rocksalt common salt (space group Fm-3m) / GGA-PBEsol / formation energy: -1.84 eV/atom; vs experimental value: formation enthalpy -411.15 kJ/mol (298.15 K)
MoSeTe, two-dimensional (2D) nanosheet, 2L, parallel, top-layer Se over bottom-layer Te / revTPSS (remark: doubtful) / electron affinity: 3.44 eV